Formula; Space group; System; Functional; Remark; log₁₀ c_eq (dissolved H atoms per host atom, T = 100 °C); log₁₀ c_eq (dissolved H atoms per host atom, T = 400 °C)
tetragonal niobium nitride (Nb₄N₃); I4/mmm; Hᵢ, in equilibrium with H₂ at 1 bar, compound phases excluded; RPBE on rescaled r2SCAN geometries; "not checked against measurements; beyond the dilute limit, so only a formal value"; 1.7; -0.9